Simulation summary

Co 2p core electrons in ThCr2Si2-type BaCo2As2 (reference: CoTe2, in space group 164) was studied in DFT-r2SCAN, where its core-level binding energy referenced to the Fermi level equals 778.06 eV, its ΔBE equals 0.00 eV, its initial-state contribution to the binding energy shift equals 0.45 eV and its final-state screening contribution to the chemical shift equals -0.45 eV.
Lu2ZrO5 in Cmcm (at 300 K) was studied in DFT-r2SCAN, where its phonon thermal conductivity along the a axis equals 13 W/m·K, its b-direction phonon thermal conductivity kph equals 8.7 W/m·K and its lattice thermal conductivity along the c axis equals 14 W/m·K.
Within r2SCAN with spin–orbit coupling, positive charge carriers (holes) in Sr3Ga3N5 in P-1 is found to have a maximum PF/τ at 300 K of 9.2 ×10¹⁰ W/(m K² s), a maximum PF/τ at 600 K of 16 ×10¹⁰ W/(m K² s) and a maximum PF/τ at 900 K of 20 ×10¹⁰ W/(m K² s).
Lu3AlO6 in Cmc21 was studied in DFT-r2SCAN, where its dν/dP of the highest-wavenumber mode equals 4.6 cm-1/GPa, its γi of the highest-frequency mode equals 0.99, its minimum mode Grüneisen parameter for frequencies at or above 50 cm-1 equals 0.65 and its volumetric elastic modulus equals 165 GPa.
SmCoGe2 in Cmcm was studied in DFT-r2SCAN, where its Sm phonon band center equals 103 cm-1, its Co phonon band center equals 206 cm-1 and its Ge phonon band center equals 165 cm-1.
SrZnCoF6 in P-31c was studied in r2SCAN+U, where its highest phonon frequency ω_max equals 466 cm-1, its frequency of the uppermost LO branch as q → 0 equals 465 cm-1, its first moment of the normalized phonon density of states equals 240 cm-1, its TD derived from the average phonon frequency equals 461 K, its maximum phonon gap width Δω_max equals 10 cm-1 and its zero-point vibrational energy (ZPVE) equals 44.7 meV/atom.
Within r2SCAN+rVV10, BaSrMgBi2 in Cmc21 is found to have a root-mean-square displacement of Ba along one axis at 298 K of 0.135 angstrom, a root-mean-square displacement of Sr along one axis at 298 K of 0.115 angstrom, a root-mean-square displacement of Mg along one axis at 298 K of 0.123 angstrom and a root-mean-square displacement of Bi along one axis at 298 K of 0.114 angstrom.
Within r2SCAN+U, LaCrSbO6 in Cc (at 300 K) is found to have a phonon thermal conductivity along the a axis of 4.9 W/m·K, a b-direction phonon thermal conductivity kph of 4.7 W/m·K and a lattice thermal conductivity along the c axis of 4.0 W/m·K.
BiAsS3 in Pnma was studied in r2SCAN+rVV10 and r2SCAN, where its conduction-band Fröhlich electron–phonon coupling constant equals 0.995, its e⁻ polaron binding energy equals 23 meV, its m*_pol (electron) equals 0.35 m_e and its mean polar LO phonon energy equals 25 meV.
Within r2SCAN+U, MnTi(SO4)3 in R3c is found to have a vibrational free energy F_vib at T = 50 K of 94 meV/atom, a vibrational free energy F_vib at T = 100 K of 93 meV/atom, a vibrational free energy F_vib at T = 200 K of 84 meV/atom, a vibrational free energy F_vib at T = 298 K of 70 meV/atom, a vibrational free energy F_vib at T = 600 K of -6 meV/atom and a vibrational free energy F_vib at T = 1000 K of -158 meV/atom.
Positive charge carriers (holes) in Hg(NO3)I in Pnma was studied in r2SCAN with spin–orbit coupling (remark: The holes are so heavy that they may hop rather than move in bands, which the calculation assumes), where its Seebeck coefficient at 300 K and a carrier concentration of 1e+18 cm⁻³ equals 723 μV/K, its Seebeck coefficient at 300 K and a carrier concentration of 1e+19 cm⁻³ equals 525 μV/K, its Seebeck coefficient at 300 K and a carrier concentration of 1e+20 cm⁻³ equals 330 μV/K and its Seebeck coefficient at 300 K and a carrier concentration of 1e+21 cm⁻³ equals 154 μV/K.
Within r2SCAN with spin–orbit coupling, Na2PdC2 in P-3m1 (remark: The undoped crystal's own electrons and holes change the coefficient by 10 μV/K or more up to 10¹⁹ per cm³ at 900 K, and the second set's often at heavier doping and lower temperature too. Those values hang on the gap, and on giving electrons and holes the same relaxation time. r2SCAN usually makes a gap too narrow. HSE06 gives these bands a gap of 1.49 eV) is found to have an undoped thermopower S at 600 K with relaxation time inversely proportional to the DOS of -794 μV/K and an undoped thermopower S at 900 K with relaxation time inversely proportional to the DOS of -538 μV/K.